First-principles data

Compound & Symmetry & Functional & Result \\
\hline
YZr2Cu & Immm & r²SCAN & mean Bader effective charge QB of Y 1.39 e; mean Bader effective charge QB of Zr 0.09 e; mean Bader effective charge QB of Cu -1.58 e \\
B2 GdAg & - & r²SCAN & electronic DOS at the Fermi energy 0.57 per eV per atom \\
Tl3NpSb2Se6 & C2/m & r2SCAN+rVV10 & absolute value of the spin moment μS at the Np site (SOC included) 3.54 μ_B \\
Rb5CuO2Te & P4/mmm & r2SCAN+rVV10 & E_hull 0.0 meV atom⁻¹; energy of cohesion 3.03 eV/atom; volumetric mass density 3.74 g/cm^3; spin-orbit-corrected formation energy per atom -1.201 eV/atom \\